Simulation summary

Within PBE+D3(BJ), WMoS3Se (space group P3m1) (+1.6% biaxial strain in the (0001) plane) is found to have a strain component in the direction normal to (0001) of -0.534 %.
ScAl3O6 (space group R3) (-1% biaxial strain in the (0001) plane) was studied in DFT (PBEsol), where its strain component in the direction normal to (0001) equals 0.677 %.